1. scheelite-type lead tungstate (0 0 1), 6.0 Å film: DFT (PBEsol) calculated band gap 3.45 eV; vs experimental value: bulk PbWO4 (scheelite, I41/a): band gap 3.9 eV